- α-cristobalite SiO2(101) with 4.9 single silanols per nm², band of the O-H stretch of hydrogen-bonded OH bonded to Si (the lower in wavenumber of 2 such; one mode per cell) at the reacting site after the step O-SiMe3* + SiH2(NEt2)2 → O-SiH2(NEt2)* + SiMe3(NEt2) (earlier: SiMe3(NMe2) binds at O-H and loses NMe2 as HNMe2), 1.6 nm² cell: PBEsol (remark: not checked against measurements; the product may have lower forms) infrared intensity (per cell, field normal to the surface) 890 km/mol